Simulation summary

## FeCo<sub>2</sub>Pd (space group P3m1, trigonal)
r2SCAN results
magnetic moment: 1.77 μB per atom

## LiIrPb<sub>2</sub>O<sub>6</sub> (space group R3, rhombohedral)
MACE-MPA-0 (machine-learned potential) results
remark: doubtful: it relaxed to a cell whose proportions differ from the given one's by over 8%
lowest optical phonon at the zone centre (negative if imaginary): 74.56 cm⁻¹

## TiIrO4 (space group I41md)
SevenNet-l3i5 (machine-learned potential) results
volume: 10.9 Å³ per atom

## NpRh<sub>2</sub>Ge<sub>2</sub> (space group I4/mmm, tetragonal), under uniaxial strain of +3% in the [001] direction
HSE06 results
density of states within about 0.2 eV of the Fermi level: 0.342 states/eV per atom
spin polarisation near the Fermi level: 4.98 %
largest spin moment on one atom: 3.809 μB

## Hg<sub>3</sub>SSe<sub>2</sub> (space group P3m1, trigonal), under uniaxial strain of -2% in the [0001] direction
CAM-B3LYP results
calculated band gap: 2.28 eV

## UAl<sub>2</sub> (space group Fd-3m, cubic), under uniaxial strain of +1% in the [001] direction
PBEsol results
density: 8.730 g/cm³
mean distance to the nearest neighbour: 2.844 Å
shortest distance from Al to its first shell of neighbours: 2.688 Å
longest distance from Al to its first shell of neighbours: 2.703 Å
mean transverse strain: -0.106 %
measured: unstrained UAl2 (MgCu2 type, Fd-3m): density 8.28 g/cm³ (X-ray diffraction)

## C3H5AuFN (space group No. 11)
HSE06+D3 results
calculated smallest direct gap: 5.218 eV

## Mo<sub>2</sub>As<sub>2</sub>P (space group Imm2, orthorhombic), Imm2-ordered, unlike-pair fraction 30%
MACE-MPA-0 (machine-learned potential) results
formation energy: -0.27 eV per atom

## Sc2PSb (space group P63/mmc)
PBEsol results
density of states within about 0.2 eV of the Fermi level: 0.458 states/eV per atom
shear modulus (Hill average): 36.93 GPa
Young's modulus (Hill average): 96.68 GPa
elastic constant C11: 107.2 GPa
elastic constant C12: 55.01 GPa
elastic constant C13: 82.07 GPa

## Cd<sub>5</sub>S<sub>2</sub>Se<sub>2</sub>Te (space group P1, triclinic), Cm-ordered, unlike-pair fraction 58%
HSE06 results
calculated band gap: 0.00 eV

## CaCuZnGe2 (space group I-4m2)
PET-OMat-S (machine-learned potential) results
formation energy: -0.37 eV per atom

## Ca<sub>6</sub>Al<sub>2</sub>O (space group Fm-3m, cubic)
SevenNet-l3i5 (machine-learned potential) results
volume: 26.1 Å³ per atom